First-principles data

According to PBEsol + SOC, SnPt5P (P4/mmm) has a plasma energy (a) of 3.6 eV and a plasma energy (c) of 4.3 eV. At the DFT (r2SCAN) level, PdAg7 (Fm-3m) shows a plasma energy of 6.6 eV, a root mean square Fermi speed of 1.21 ×10⁶ m/s, a states of both spins at Fermi level of 0.20 per eV per atom, an electron phonon coupling lambda of 0.09, a transport electron phonon coupling of 0.08 and a phonon energy below which half of the transport coupling lies of 14 meV. At the DFT (r2SCAN) level, LuB2C2 (P4/mbm) shows a plasma energy (a) of 5.3 eV and a plasma energy (c) of 5.3 eV. At the DFT (r2SCAN) level, AuPtSc2Ge2 (P3m1) shows a plasma energy (a) of 4.0 eV and a plasma energy (c) of 3.4 eV.